Simulation summary

Crystal & Case & Functional & Remark & Result \\
\hline
β-Si$_{3}$N$_{4}$(0001) (6.0 NH$_{2}$/nm², 6.0 NH/nm²) & Cl atom (in Cl3Zr; bonded to Zr) of the adsorbed product of the step N-H* + ZrCl4 → N-ZrCl3* + HCl, θ = 0.67 nm⁻² & HSE06 ΔSCF on r²SCAN+rVV10 geometries & its lab check passed, but had no case like this; the product may have lower forms & Cl 2p3/2 BE (vs. E$_{vac}$ of the adsorbate-free surface, one-point calibration to experiment) 202.03 eV \\
pristine Rh(111) & Cl atom (in Cl5W; bonded to W) of reacted WCl6 (split into Cl5W (on Rh) and Cl (on Rh)), θ = 1.01 nm⁻² & PBEsol ΔSCF on r²SCAN+rVV10 geometries & its lab check passed, but had no case like this; other products may be lower; a charge-transfer final state, so the main line may lie higher & binding energy E$_{b}$ of the chlorine 2p3/2 level with respect to the Fermi energy after calibration to one experimental line 197.77 eV \\
O-covered Ir(111) (0.25 ML, fcc sites, 2×2) & Cl atom (bonded to Hf, and to Ir of the surface; one of 2 alike) of intact adsorbed HfCl4, θ = 0.98 nm⁻² & r²SCAN ΔSCF on r²SCAN+rVV10 geometries & its lab check passed, but had no case like this & binding energy E$_{b}$ of the chlorine 2p3/2 level with respect to the Fermi energy after calibration to one experimental line 198.28 eV \\
SiO$_{2}$(0001) (α-quartz, 9.7 geminal silanols/nm²) & Cl atom (bonded to Zr; one of 4 alike) of intact adsorbed ZrCl4, θ = 0.70 nm⁻² & r²SCAN ΔSCF on r²SCAN+rVV10 geometries & its lab check passed, but had no case like this & Cl 2p3/2 BE (vs. E$_{vac}$ of the adsorbate-free surface, one-point calibration to experiment) 204.17 eV \\
hydroxyl-covered monoclinic HfO$_{2}$(-111) with OH densities of 2.3 nm⁻² (terminal) and 2.3 nm⁻² (bridging) & Cl atom (in Cl3Zr; bonded to Zr, and to Hf of the surface; one of 2 alike) of reacted ZrCl4 (split into Cl3Zr (on Hf and O) and Cl (on Hf)), θ = 0.76 nm⁻² & HSE06 ΔSCF on r²SCAN+rVV10 geometries & its lab check passed, but had no case like this; other products may be lower & Cl 2p3/2 BE (vs. E$_{vac}$ of the adsorbate-free surface, one-point calibration to experiment) 203.81 eV \\
hydroxylated α-Al2O3(0001), with 15.3 bridging OH per nm² & Cl atom (bonded to Al; accepting 2 H bonds from O; one of 3 alike) of intact adsorbed AlCl3, coverage 0.73 per nm² & HSE06 ΔSCF on r²SCAN+rVV10 geometries & its lab check passed, but had no case like this & Cl 2p3/2 BE (vs. E$_{vac}$ of the adsorbate-free surface, one-point calibration to experiment) 203.67 eV \\
bare amorphous InGaZnO$_{4}$ substrate & Cl atom (in Cl2HSi; bonded to Si, and to Zn of the surface) of reacted SiHCl3 (split into Cl2HSi (on O and Zn) and Cl (on Ga)), θ = 0.86 nm⁻² & r²SCAN ΔSCF on r²SCAN+rVV10 geometries & its lab check passed, but had no case like this; one small patch, and a learned potential made the glass; other products may be lower & Cl 2p3/2 BE (vs. E$_{vac}$ of the adsorbate-free surface, one-point calibration to experiment) 206.32 eV \\
Si(100)-2×1 surface saturated with H–Si–Si–OH dimers, all oriented the same way within a row & Cl atom (in ClMoO2; bonded to Mo) of the adsorbed product of the step O-H* + MoO2Cl2 → O-MoO2Cl* + HCl, θ = 0.85 nm⁻² & r²SCAN ΔSCF on r²SCAN+rVV10 geometries & its lab check passed, but had no case like this; the product may have lower forms; less sure, as electrons probably drifted into a level that the hole pulls down & Cl 2p3/2 BE (vs. E$_{vac}$ of the adsorbate-free surface, one-point calibration to experiment) 204.02 eV \\
bare NiSi(010), in the setting Pnma, whose b is the shortest axis & Cl atom (bonded to B, and to Si of the surface) of intact adsorbed BCl3, coverage 0.89 per nm² & PBEsol ΔSCF on r²SCAN+rVV10 geometries & its lab check passed, but had no case like this; the thin slab distorts; the surface is metastable, as it has a lower form; at best metastable, as a reacted form is lower & binding energy E$_{b}$ of the chlorine 2p3/2 level with respect to the Fermi energy after calibration to one experimental line 199.46 eV \\
(0001) face of ruthenium with 25% of its hcp hollows filled by oxygen in a 2×2 superstructure & Cl atom (in Cl3Ti; bonded to Ti) of reacted TiCl4 (split into Cl3Ti (on O and Ru) and Cl (on Ru)), θ = 0.99 nm⁻² & r²SCAN ΔSCF on r²SCAN+rVV10 geometries & its lab check passed, but had no case like this; other products may be lower & binding energy E$_{b}$ of the chlorine 2p3/2 level with respect to the Fermi energy after calibration to one experimental line 198.11 eV \\
Mo(110)-(2×1)-O (θ = 1/2, 3-fold hollow sites) & Cl atom (in Cl3MoO; bonded to Mo) of reacted MoOCl4 (split into Cl3MoO (on Mo and O) and Cl (on Mo)), θ = 0.89 nm⁻² & r²SCAN ΔSCF on r²SCAN+rVV10 geometries & its lab check passed, but had no case like this; other products may be lower & binding energy E$_{b}$ of the chlorine 2p3/2 level with respect to the Fermi energy after calibration to one experimental line 197.24 eV \\
clean (110)-oriented NiAl surface & Cl atom (bonded to Al and 2 Ni of the surface) of reacted MoOCl4 (split into Cl3MoO (on Al and Ni) and Cl (on Al and Ni)), θ = 1.08 nm⁻² & r²SCAN ΔSCF on r²SCAN+rVV10 geometries & its lab check passed, but had no case like this; other products may be lower & binding energy E$_{b}$ of the chlorine 2p3/2 level with respect to the Fermi energy after calibration to one experimental line 198.92 eV \\